amorphous In-Ga-Zn-O (In:Ga:Zn = 1:4:1), O atom (bonded to 1 In, 1 Ga and 1 Zn; 3.38 Å from the defect) at an O vacancy with one H 2.6 Å away (charge -1; as H on metal; the missing O was bonded to 1 In and 2 Ga; the metals nearest to the vacant site are Ga at 1.4 Å, In at 1.9 Å, Ga at 2.1 Å, Zn at 3.1 Å and Ga at 3.4 Å) / r²SCAN (remark: not checked against measurements; a learned potential made the glass; metals trap two of the electrons, and in HSE06 such forms are almost never as stable as charge +1; without the cell's charged background, about 0.2 eV higher per unit of positive charge; with the core hole its sign may differ) / initial-state O 1s core-level binding energy shift relative to the O average in the defect-free film: -0.67 eV / initial-state O 1s core-level binding energy shift relative to the same atom in the defect-free structure: -0.07 eV
dissociation of adsorbed Al(CH3)3 into adsorbed Al(CH3)2 and CH3 on the Al/Sc-terminated Al3Sc(111) surface bearing 4.3 N(CH3)2 per nm², 1.16 nm² cell / rev-vdW-DF2 (remark: the saddle has no imaginary mode on a rigid slab; the layer rearranges into a higher form than its reference, and a lower one may exist; the barrier may be too low, as DFT didn't follow the whole path) / transition-state Al–C bond length for the bond being broken: 2.90 angstrom / Q_ads^TS (Bader, net): -0.01 e / E_ZPE(TS) − E_ZPE(IS): 0.01 eV
the transition state for diffusion of H into the stepped Ir(211) surface, the most weakly bound atom of an adsorbed layer of 15.1 H atoms/nm² (11 per cell), with the others left on the surface, between its most stable site on the surface and that up to 2.15 Å deep / rev-vdW-DF2 / H vibrational frequency (lower of two transverse modes, frozen lattice): 1568 cm⁻¹ / H vib. freq. (fixed host, higher of 2 modes ⊥ to path): 1613 cm⁻¹
interstitial H near the interfaces of Hf0.5Zr0.5O2 over SiO2 on Si(001), 2.3 Å into the amorphous Hf0.5Zr0.5O2 from interface 2, the first interface of SiO2 with Hf0.5Zr0.5O2, bonded to 1 O at charge +1, bonded to 2 Hf at charge -1 / HISS (remark: one site in one model; one charge is only metastable; the glass itself may hold the carrier; includes a wider rearrangement of the stack; the H stays a proton, with its electrons on the stack's own atoms; not converged with the cell's size; the same calculation in HSE06 missed its lab check) / Et − Ev (+1/0), Si: 2.03 eV
Co_i in amorphous Al3O3N, charge 0, mean over cells' lowest sites / DD-PBE0 on r²SCAN geometries (remark: not checked against measurements; a learned potential made the glass) / solution energy relative to a free cobalt atom: -0.75 eV
the reaction SiIOCH3* → SiOCH3* + I* on Si-terminated HfSi(210) (axes b < c < a) / RPBE//rev-vdW-DF2 / forward barrier Ea,fwd, referenced to the adsorbed reactant: 0.08 eV
gaseous Sc(tBu)Cl2, name: (tert-butyl)dichloroscandium / G0W0@ωB97X-D3(BJ)//ωB97X-D3(BJ) (remark: not checked against measurements) / EB of occupied level 7 (numbered from the HOMO, degenerate levels grouped): 13.8 eV / EB of occupied level 8 (numbered from the HOMO, degenerate levels grouped): 14.6 eV / EB of occupied level 9 (numbered from the HOMO, degenerate levels grouped): 15.4 eV / EB of occupied level 10 (numbered from the HOMO, degenerate levels grouped): 16.1 eV / EB of occupied level 11 (numbered from the HOMO, degenerate levels grouped): 18.4 eV / EB of occupied level 12 (numbered from the HOMO, degenerate levels grouped): 22.5 eV
amorphous In-Ga-Zn-O (In:Ga:Zn = 10:1:1), O atom (bonded to 2 In and 1 Ga; 2.85 Å from the defect) at an O vacancy with one H 3.3 Å away (charge -1; as H on metal; the missing O was bonded to 2 Ga and 1 Zn; the metals nearest to the vacant site are Ga at 1.6 Å, In at 2.0 Å, Ga at 2.2 Å, Zn at 3.3 Å and In at 3.7 Å) / r²SCAN (remark: not checked against measurements; a learned potential made the glass; it may ionize in a larger cell; metals trap two of the electrons, and in HSE06 such forms are almost never as stable as charge +1; includes a lasting rearrangement of the glass; without the cell's charged background, about 0.2 eV higher per unit of positive charge; with the core hole its sign may differ) / initial-state O 1s core-level binding energy shift relative to the O average in the defect-free film: -0.09 eV / initial-state O 1s core-level binding energy shift relative to the same atom in the defect-free structure: -0.06 eV
β-phase Si3N4 (0001) surface with areal densities of 6.0 NH2/nm² and 6.0 NH/nm², band of the symmetric Si-N stretch of N bonded to Hf and two Si (mixed with the Si-N stretch of NH bonded to Hf and Si; one mode per cell) at the reacting site after the step N-H* + N-Hf(NH2)3* → (N)2Hf(NH2)2* + NH3 (earlier: HfCl4 binds at N-H and loses Cl as HCl, then NH3 replaces the grafted group's Cl with NH2, releasing HCl (three times)), 1.5 nm² cell / GGA-PBEsol (remark: the product may have lower forms) / average interatomic distance in the bonds that stretch: 1.680 angstrom
wurtzite ZnO with 8.33% of the anions replaced by S, stress-free, Zn48O44S4 cell / GGA-PBEsol (remark: not checked against measurements) / c-axis longitudinal speed of sound under open-circuit conditions: 6.33 km s⁻¹
ordered Hf0.5Zr0.5O2 (Pc), nearest-neighbor La_Zr–W_Hf pair, polar orthorhombic phase, Hf and Zr in alternate (001) planes, charge 0, spin 1/2, about C1 symmetry / r²SCAN on HSE06 geometries / total hafnium spin population: 0.01 electrons / total lanthanum spin population: 0.00 electrons / total oxygen spin population: 0.21 electrons / total tungsten spin population: 0.73 electrons / total zirconium spin population: 0.04 electrons
PH3 adsorbed on bare ZrN(100), coverage 0.73 per nm², intact / RPBE (remark: the program warned about an electronic state) / shortest bond from adsorbate P to surface Zr: 2.88 angstrom
near-interface V_O, amorphous Al2O3 on 1L WSe2, 1.7 Å into the amorphous Al2O3 from interface 1, total charge 0, reaction: the O vacancy + H2 → 2 H on its cations / HISS (remark: one path at one site in one model; an end point may not be fully relaxed; may include a change elsewhere in the stack; not checked against measurements) / initial-state energy on the reaction path, measured from the bare neutral site and isolated H2: 0.43 eV / energy of the transition state with respect to the neutral site plus free H2: 1.59 eV / formation energy of the final state from the neutral site and gas-phase H2: -0.32 eV
amorphous Al2SiO5, reaction Al-O + NH3 → Al-NH2 + H-O of one molecule with one Al-O bond, at one 1.72 Å bond picked for a low transition state and for a low product, with the attacked Al bonded to 4 O, and the leaving O to 2 Al at an angle of 169° to the bond / r²SCAN+rVV10 (remark: a learned potential made the glass) / calculated Eg (Γ point, unreacted cell without the molecule): 4.63 eV / calculated Eg(Γ) of the cell in the reactant complex: 4.66 eV
amorphous gallium zinc oxide with an atomic Ga:Zn ratio of 1:2, O atom (neighbours Ga at 1.85 Å (which has 3 O), Ga at 1.90 Å (4 O), Ga at 1.90 Å (4 O); 1.91 Å from the defect) at an O vacancy holding one H (charge +1; as H on metal; the missing O was bonded to 3 Ga; nearest metals Ga at 1.8 Å, Ga at 1.9 Å, Ga at 2.5 Å, Zn at 3.4 Å and Zn at 3.6 Å) / r²SCAN (remark: such values missed their lab check; a learned potential made the glass; includes a lasting rearrangement of the glass) / C_Q (e²qQ/h) of ¹⁷O: 5.56 MHz / asymmetry parameter of the nuclear quadrupole interaction: 0.36
amorphous In-Ga-Zn-O (In:Ga:Zn = 2:1:3), O atom (bonded to 4 Zn; 3.06 Å from the defect) at an O vacancy holding two H (charge +2; as one H on metal and a hydroxyl; the missing O was bonded to 1 Ga and 3 Zn; nearest metals Zn at 1.9 Å, Zn at 2.0 Å, Zn at 2.3 Å, Ga at 3.1 Å and Zn at 3.4 Å) / r²SCAN (remark: not checked against measurements; a learned potential made the glass; without the cell's charged background, about 0.2 eV higher per unit of positive charge; with the core hole its sign may differ) / initial-state O 1s core-level binding energy shift relative to the O average in the defect-free film: -0.10 eV / initial-state O 1s core-level binding energy shift relative to the same atom in the defect-free structure: 0.11 eV
hafnon (hafnium silicate), nearest-neighbor B_Si–F_O pair, charge +1, spin 1/2, about Cs symmetry, nucleus: O with 1 B at 1.35 Å and 2 Hf at 2.19 to 2.31 Å, 2.41 Å from the atom with the most spin, mean of 2 alike / HSE / site-projected net spin of p character (PAW sphere): 0.063 electrons
the gas-phase ligand exchange SiH(OCH3)3 + BH3 → SiH2(OCH3)2 + BH2OCH3 / transition-state theory with Eckart tunneling on PBE0-D3(BJ)//ωB97X-D3(BJ) (remark: not checked against measurements; overstated, as the saddle lies below the reactants) / log10 rate constant (cm3 molecule-1 s-1, 100 °C, high-P limit): -12.8 / log10 rate constant (cm3 molecule-1 s-1, 200 °C, high-P limit): -13.1 / log10 rate constant (cm3 molecule-1 s-1, 300 °C, high-P limit): -13.3 / log10 rate constant (cm3 molecule-1 s-1, 400 °C, high-P limit): -13.4
Ge (Fd-3m) substitutionally doped with 1.4×10²¹ cm⁻³ Cd (3.12 at.%), periodic array of neutral dopants, at the undoped r2SCAN lattice, no spin-orbit coupling, conduction band edge taken at L / r²SCAN (remark: not checked against measurements) / EV(doped) − EV(undoped) with the host cores aligned: 0.424 eV / VBM spectral weight: 79 % / proportion of the VBM wavefunction residing on Cd: 7.7 % / change in CBM energy due to doping, with the host atom cores as reference: 0.147 eV / band-unfolding weight of the CBM state: 86 % / proportion of the CBM wavefunction residing on Cd: 0.9 %
unsupported 6-cation-layer Hf0.5Zr0.5O2 (101) slab cleaved from the tetragonal P42/nmc phase, indexed on a 3.6 × 3.6 × 5.2 Å cell, Hf and Zr in alternate planes, 1×2 cell, bare, doped with 2 Y for Hf and 1 O vacancy per 90 Å² cell, dopants in the middle layers / r²SCAN+rVV10 (remark: not checked against measurements) / dissolution energy of bixbyite Y2O3 with displaced host cations forming monoclinic HfO2: -0.166 eV per Y
Al(C2H5)3 adsorbed on Al-terminated Al3Ta(110) precovered with 5.7 Br per nm², 1.4 nm² cell / r²SCAN+rVV10//rev-vdW-DF2 (remark: the same calculation in rev-vdW-DF2 missed its lab check on clean surfaces; an adsorbed state may be short-lived; it may split as it lands; it binds differently on the clean surface) / shift in adsorption energy vs. the clean surface (positive if weaker): 0.19 eV
amorphous indium zinc oxide with an atomic In:Zn ratio of 1:3, In atom (bonded to 5 O; 3.80 Å from the defect) at interstitial H (charge -1; as H on metal; nearest metals Zn at 1.7 Å, In at 1.9 Å, Zn at 2.2 Å, In at 2.5 Å and Zn at 2.9 Å) / r²SCAN (remark: not checked against measurements; a learned potential made the glass; usually not the lowest form at this charge; without the cell's charged background, about 0.2 eV higher per unit of positive charge; with the core hole its sign may differ) / initial-state In 1s core-level binding energy shift relative to the In average in the defect-free film: -0.03 eV / initial-state In 1s core-level binding energy shift relative to the same atom in the defect-free structure: -0.13 eV
hydroxylated bixbyite In2O3(111) surface with a bridging OH density of 3.4 nm⁻², reaction O-H* + SnMe(NMe2)3 → O-SnMe(NMe2)2* + HNMe2 (first ligand exchange), 1.78 nm² cell / RPBE//r²SCAN+rVV10 (remark: r2SCAN+rVV10 missed its lab check on barriers; a barrierless path may exist; the path ends above the lowest product, and the step's own rise may be far lower; the saddle may be that of another motion) / energetic span δE, max(Ej − Ei) with state j after state i, desorption included: 1.35 eV
α-cristobalite SiO2(101) with 4.9 single silanols per nm², reaction O-Mo(NtBu)2(NMe2)* + H2O → O-Mo(NtBu)(NHtBu)(NMe2)(OH)* (addition across a double bond; following O-H* + Mo(NtBu)2(NMe2)2 → O-Mo(NtBu)2(NMe2)* + HNMe2; the grafted Mo is bonded to one O of the surface), 1.63 nm² cell / r²SCAN+rVV10 / r(H-O), bond formed, in the product geometry: 1.01 angstrom
intermetallic Ni2Al3 (P-3m1), Cu diffusing by the vacancy mechanism, on Al's site, paired with a vacancy of Al / r²SCAN (remark: not checked against measurements; the host rearranges differently round the pair and the lone vacancy; in the lowest pair an atom of Ni has filled the Al vacancy and left its own site empty) / vacancy–solute binding energy, positive for attraction: 0.11 eV
TiSi2 (titanium disilicide) (Fddd), Co diffusing by the vacancy mechanism, starting from Co on Si's site and a vacancy of Si, whose lowest pair has Co moved to Ti's site, axes a < b < c / optB86b-vdW on r²SCAN geometries (remark: the same calculation in r2SCAN missed its lab check; an upper bound) / Q at fixed vacancy concentration: 0.24 eV
the aqueous cleavage of the Si-N bond of SiF3-NHSiH3 (a cluster model of silicon nitride) by HF, no further explicit waters, etchant at 1 mol/L, associative path / DLPNO-CCSD(T)/CBS//B3LYP-D4 plus ωB97M-V/SMD solvation (remark: this method missed its lab check; the change with temperature is unreliable; ωB97M-V's Si-N barriers are far below those from measured etch rates) / log10 of the Eyring rate constant per bond (s⁻¹) at 80 °C and 1 M etchant: -1.7
F on O's site in amorphous Ga-Zn oxide (Ga:Zn = 1:5), at an O site originally bonded to Ga at 1.84 Å, Zn at 1.96 Å, Zn at 2.06 Å, Zn at 2.15 Å / HSE06 (relaxed in HSE06) (remark: a learned potential made the glass; not checked against measurements; one site in one model) / Fermi level, counted upwards from the conduction band minimum, at which the ion takes two electrons and parts into a neutral O vacancy and a distant ion (charge +1): -0.05 eV
oxygen vacancy (V_O) in the vicinity of the β-Ga2O3(-201)/amorphous SiO2 interface, 1.5 Å into the amorphous SiO2 from interface 1, total charge +1, reaction: among the atoms of Si-H-Si, a step that breaks Ga-O, O-Si and Si-H and forms Ga-O, Ga-O and O-H / HISS (remark: one path at one site in one model; a more direct path may be much lower; may include a change elsewhere in the stack; not checked against measurements) / ΔE‡ (forward): 3.35 eV / reverse reaction barrier: 1.70 eV
Al substituting for Si at the coincidence interface of Si-terminated CoSi2(111) with two sheets of graphene, one solute atom per 1.10 nm², matched at 3:7 surface cells, rotated by 10.9°, graphene strained by 0.1% and 0.1% / rev-vdW-DF2 (remark: not checked against measurements; an idealized interface, with no sites tried inside the graphene) / solute binding energy at the most stable site relative to a substitutional site in bulk CoSi2, negative if bound: -0.03 eV
the aqueous oxidation of the Si-Si bond of SiH(NH2)2-SiH3 (a cluster model of silicon-rich nitride) by H2O2, 3 further explicit waters, etchant at 1 mol/L, multistep oxidation / ωB97M-V/C-PCM//B3LYP-D4 (remark: this method missed its lab check; no saddle was found, so a constrained structure stands in for it) / Gibbs free energy of the first transition state (Si-O bond formation) relative to the separated reactants at 25 °C: 64.8 kJ mol⁻¹
amorphous indium gallium oxide with an atomic In:Ga ratio of 1:5, Ga atom (bonded to 5 O at 1.87 to 1.99 Å), defect-free, quenched sample 6 / LAK on r²SCAN geometries (remark: such values missed their lab check; a learned potential made the glass) / nuclear quadrupole coupling constant C_Q of ⁷¹Ga: -11.4 MHz